Calculated properties

| Formula | Case | Functional | In-Cl distance (bond that the reaction breaks) [Å] | In-Cl Mayer bond order (bond that the reaction breaks) | Al-H distance (bond that the reaction breaks) [Å] | Al-H Mayer bond order (bond that the reaction breaks) | In-H distance (bond that the reaction forms) [Å] | In-H Mayer bond order (bond that the reaction forms) |
|---|---|---|---|---|---|---|---|---|
| pre-reactive complex for gas-phase ligand exchange between InH₂Cl and AlH₃ to form InH₃ and AlH₂Cl | singlet | ωB97X-D3(BJ) | 2.32 | 0.97 | 1.75 | 0.53 | 1.91 | 0.41 |